Computed values

* Mg2Zr6Co5Ru3 (Pm): PBEsol+DMFT largest lasting magnetic moment of any d shell in the paramagnetic regime 0.465 μ_B, largest instantaneous d-shell magnetic moment 1.492 μ_B, mass enhancement m*/m 1.575
* ScRhZn4 (No. 216), W at the Sc position, 1 in every 4 substituted: PBEsol+DMFT largest lasting magnetic moment of any d shell in the paramagnetic regime 0.058 μ_B, largest instantaneous d-shell magnetic moment 1.119 μ_B
* Fe4Pt3CuNi (No. 8): PBEsol+DMFT largest lasting magnetic moment of any d shell in the paramagnetic regime 2.441 μ_B, largest instantaneous d-shell magnetic moment 2.716 μ_B
* Ca2CrPO7 (No. 8), neutral vacancy on the Ca sublattice, 33-atom supercell: PBEsol+DMFT largest lasting magnetic moment of any d shell in the paramagnetic regime 0.923 μ_B, largest instantaneous d-shell magnetic moment 1.794 μ_B
* Fe2BiSb3F16 (No. 8): PBEsol+DMFT largest lasting magnetic moment of any d shell in the paramagnetic regime 3.924 μ_B, largest instantaneous d-shell magnetic moment 3.934 μ_B
* Ta2Nb3VN6 (No. 187): PBEsol+DMFT largest lasting magnetic moment of any d shell in the paramagnetic regime 0.237 μ_B, largest instantaneous d-shell magnetic moment 1.744 μ_B
* YMnSiN, film with its surfaces parallel to the (100) planes, about 7 Å thick, orientation given in the ordered crystal's axes, with iron in place of the outermost manganese: PBEsol+DMFT largest lasting magnetic moment of any d shell in the paramagnetic regime 1.274 μ_B, largest instantaneous d-shell magnetic moment 2.258 μ_B, mass enhancement m*/m 3.417
* ferropseudobrookite (iron dititanate): PBEsol+DMFT largest lasting magnetic moment of any d shell in the paramagnetic regime 3.819 μ_B, largest instantaneous d-shell magnetic moment 3.851 μ_B
* PtAu3 (No. 187), Co at the Pt position, 1 in every 9 substituted: PBEsol+DMFT largest lasting magnetic moment of any d shell in the paramagnetic regime 1.810 μ_B, largest instantaneous d-shell magnetic moment 1.984 μ_B
* MgMoFe4 (F-43m): PBEsol+DMFT largest lasting magnetic moment of any d shell in the paramagnetic regime 1.076 μ_B, largest instantaneous d-shell magnetic moment 2.070 μ_B
* LaNiO3 (R-3c): PBEsol+DMFT largest lasting magnetic moment of any d shell in the paramagnetic regime 0.548 μ_B, largest instantaneous d-shell magnetic moment 1.343 μ_B
* (110)-oriented LiNi2Si surface (No. 225), 3.9 Å thick layer: PBEsol+DMFT largest lasting magnetic moment of any d shell in the paramagnetic regime 0.035 μ_B, largest instantaneous d-shell magnetic moment 0.948 μ_B, mass enhancement m*/m 1.232
* Mo3VS6Se2 (No. 156), neutral O interstitial, 36-atom supercell: PBEsol+DMFT largest lasting magnetic moment of any d shell in the paramagnetic regime 0.542 μ_B, largest instantaneous d-shell magnetic moment 1.838 μ_B
* Sc3Ir2CoSn3 (No. 189), neutral vacancy on the Sc sublattice, 27-atom supercell: PBEsol+DMFT largest lasting magnetic moment of any d shell in the paramagnetic regime 0.408 μ_B, largest instantaneous d-shell magnetic moment 1.447 μ_B
* Mn2CoSb (F-43m), neutral Sb-on-Co antisite, 32-atom cell: PBEsol+DMFT largest lasting magnetic moment of any d shell in the paramagnetic regime 3.315 μ_B, largest instantaneous d-shell magnetic moment 3.501 μ_B
* IrCoNi2Al4 (No. 166), Pd at the Ir position, 1 in every 4 substituted: PBEsol+DMFT largest lasting magnetic moment of any d shell in the paramagnetic regime 0.436 μ_B, largest instantaneous d-shell magnetic moment 1.354 μ_B
* IrCo5Ni4 (No. 156): PBEsol+DMFT largest lasting magnetic moment of any d shell in the paramagnetic regime 0.830 μ_B, largest instantaneous d-shell magnetic moment 1.633 μ_B
* MnFeAl2, film with its surfaces parallel to the (110) planes, thickness ~8 Å, In replacing the outermost Al atoms: PBEsol+DMFT largest lasting magnetic moment of any d shell in the paramagnetic regime 2.955 μ_B, largest instantaneous d-shell magnetic moment 3.220 μ_B
* Mn2Ga3 (No. 83), Sn at the Ga position (next to 8 Ga and 4 Mn), 1 in every 18 substituted: PBEsol+DMFT largest lasting magnetic moment of any d shell in the paramagnetic regime 2.988 μ_B, largest instantaneous d-shell magnetic moment 3.270 μ_B
* W2CoNi (C2/m), (010) surface, 5.5 Å film: PBEsol+DMFT largest lasting magnetic moment of any d shell in the paramagnetic regime 0.434 μ_B, largest instantaneous d-shell magnetic moment 1.524 μ_B, mass enhancement m*/m 1.408
* Fe3AlGe, film with its surfaces parallel to the (10-11) planes, about 8 Å thick, orientation given in the ordered crystal's axes, with gallium in place of the outermost aluminum: PBEsol+DMFT largest lasting magnetic moment of any d shell in the paramagnetic regime 2.017 μ_B, largest instantaneous d-shell magnetic moment 2.428 μ_B
* ordered Mn3Si0.25Ge0.75 (No. 221): PBEsol+DMFT largest lasting magnetic moment of any d shell in the paramagnetic regime 2.959 μ_B, largest instantaneous d-shell magnetic moment 3.248 μ_B
* (001)-oriented Fe4Co3 surface (No. 139), 9.8 Å thick layer: PBEsol+DMFT largest lasting magnetic moment of any d shell in the paramagnetic regime 2.794 μ_B, largest instantaneous d-shell magnetic moment 2.920 μ_B
* VNi2Si3 (No. 115), neutral C interstitial, 24-atom supercell: PBEsol+DMFT largest lasting magnetic moment of any d shell in the paramagnetic regime 0.543 μ_B, largest instantaneous d-shell magnetic moment 1.973 μ_B
* CaPdNiP2, (100) film, about 8 Å thick, with Sr for the outermost Ca: PBEsol+DMFT largest lasting magnetic moment of any d shell in the paramagnetic regime 0.090 μ_B, largest instantaneous d-shell magnetic moment 0.975 μ_B, mass enhancement m*/m 1.210
* 1T-titanium disulfide, Nb at the Ti position, 1 in every 9 substituted: PBEsol+DMFT largest lasting magnetic moment of any d shell in the paramagnetic regime 0.116 μ_B, largest instantaneous d-shell magnetic moment 1.633 μ_B
* (100)-oriented Cu2InFeSe4 surface (No. 121), 5.6 Å thick layer: PBEsol+DMFT largest lasting magnetic moment of any d shell in the paramagnetic regime 2.624 μ_B, largest instantaneous d-shell magnetic moment 2.888 μ_B
* HfRhCoGa (No. 216): PBEsol+DMFT largest lasting magnetic moment of any d shell in the paramagnetic regime 0.549 μ_B, largest instantaneous d-shell magnetic moment 1.474 μ_B, mass enhancement m*/m 1.726
* lanthanum vanadate (LaVO4) (No. 88), Cl at the O position, 12.5% Cl-doped: PBEsol+DMFT largest lasting magnetic moment of any d shell in the paramagnetic regime 0.991 μ_B, largest instantaneous d-shell magnetic moment 1.596 μ_B
* Mn2NiPd (No. 123): PBEsol+DMFT largest lasting magnetic moment of any d shell in the paramagnetic regime 3.755 μ_B, largest instantaneous d-shell magnetic moment 3.866 μ_B
* HfNi4P2 (No. 136), neutral vacancy on the P sublattice, 28-atom supercell: PBEsol+DMFT largest lasting magnetic moment of any d shell in the paramagnetic regime 0.094 μ_B, largest instantaneous d-shell magnetic moment 1.020 μ_B
* Ba3FeTa2O9 (P-3m1), neutral O vacancy (next to 2 Ta), 30-atom cell: PBEsol+DMFT largest lasting magnetic moment of any d shell in the paramagnetic regime 3.850 μ_B, largest instantaneous d-shell magnetic moment 3.875 μ_B